Calculated properties

| Formula | Symmetry | System | Theory | Remark | Result | experiment |
|---|---|---|---|---|---|---|
| trigonal Al₃Ni₂ | P-3m1 | on the lattice of Rh2Al3 | GGA-PBEsol | - | density of states within about 0.2 eV of the Fermi level 0.284 states/eV per atom; shear modulus (Hill average) 68.21 GPa; Young's modulus (Hill average) 160.0 GPa; elastic constant C11 169.0 GPa; elastic constant C12 41.90 GPa; elastic constant C13 32.40 GPa | unstrained Al3Ni2 (P-3m1): Young's modulus = 224 GPa |
| Hf2IrGe2 | P4/mbm | - | rSCAN | - | density of states within about 0.2 eV of the Fermi level 0.419 states/eV per atom | - |
| orthorhombic PtTe₃Y₄ | Cmmm | - | OFR2 | - | density of states within about 0.2 eV of the Fermi level 0.614 states/eV per atom | - |
| Pd2Pb3 | P63/mmc | - | WC | - | density of states within about 0.2 eV of the Fermi level 0.388 states/eV per atom | - |
| orthorhombic IrV₅ | Cmmm | - | BEEF-vdW | - | density of states within about 0.2 eV of the Fermi level 0.832 states/eV per atom | - |
| tetragonal Ge₂Ir₂U | I4/mmm | +2% biaxial strain in the (001) plane | v2-sregTM | not the ground state | density of states within about 0.2 eV of the Fermi level 1.352 states/eV per atom; spin polarisation near the Fermi level 66.30 %; largest spin moment on one atom 2.233 μB | - |
| TaCu | Pm-3m | - | r²SCAN | - | density of states within about 0.2 eV of the Fermi level 0.365 states/eV per atom | - |
| rhombohedral CuNi₅Sb₂ | R-3m | - | SOGGA | - | density of states within about 0.2 eV of the Fermi level 0.573 states/eV per atom | - |